Q: What does rev-vdW-DF2 give for the reaction Ti(CH3)(NH2)Cp2* + H* → Ti(NH2)Cp2* + CH4* on N/Ti-terminated TiN(100)?
A: The transition-state Ti–C bond length for the bond being broken is 2.86 Å, the transition-state C–H distance for the bond being formed is 1.55 Å, the rigid-slab imaginary frequency at the first-order saddle point, given as a positive number is 1177 cm⁻¹, the net atomic Bader charges summed over the adsorbate in the transition state is -0.16 e and the ZPE correction to the forward barrier is -0.01 eV.